Computed values

Within DFT-PBEsol, Ru2P3 (P63/mmc, hexagonal) is found to have a B0 of 169 GPa.
Within PET-OMat-S (machine-learned potential), FePtPdNi (Pmmm) (+2.4% biaxial strain in the (010) plane) is found to have a V/N of 13.9 Å^3/atom.
Within DFT-PBE, Pt2GeSi (Pmn21, orthorhombic) is found to have a V/N of 16.1 Å^3/atom.
Cd2InSbO2 (I4/mmm, tetragonal) (at 5 GPa) was studied in DFT-PBEsol, where its DOS near EF (about ±0.2 eV) equals 0.114 states/eV per atom.
OsTe2 (Pa-3) was studied in BLYP (remark: doubtful), where its DOS near EF (about ±0.4 eV) equals 0.129 states/eV per atom.
Within DFT-PBEsol, SnGeSi (P3m1, trigonal) (ε_[11-20] = -3%, uniaxial) is found to have a V/N of 25.2 Å^3/atom.
vanadium dioxide (Fm-3m, cubic) was studied in revPBE, where its lowest optical phonon frequency at Γ (imaginary shown as negative) equals -81.28 1/cm.
Within PBEsol+D3(BJ), ZnSiPBi (R3m, rhombohedral) (at 2 GPa) (remark: doubtful: the k-mesh, or the interpolation on it, may be too coarse) is found to have a total density of states (TDOS) at EF of 0.607 states/eV per atom and a mean Fermi velocity ⟨vF⟩ of 5.261 10⁵ m/s.
Within PET-OMat-S (machine-learned potential), BaSe (P63/mmc) (at 0.5 GPa, started as wurtzite) is found to have a B0 of 29 GPa. Experimentally, BaSe (Fm-3m) at ambient pressure has a bulk modulus of 41.5 GPa.
YScPb (I4/mmm, tetragonal) (lattice parameters set to YScGe values) was studied in PET-OMat-S (machine-learned potential), where its lowest optical phonon frequency at Γ (imaginary shown as negative) equals 67.98 1/cm.
Within DFT (LDA), Ag6Cu6Sn3Sb (Pmm2, orthorhombic) (under biaxial strain of -1.5% in the (001) plane) is found to have a calculated VBM–CBM gap of 0.00 eV.
Within DFT-PBE, LuY2N3 (Immm, orthorhombic) (lattice parameters set to LuSc2N3 values) is found to have an average distance from each atom to its closest neighbor of 2.289 Å and an average Y-site bond length (6 nearest neighbors) of 2.312 Å.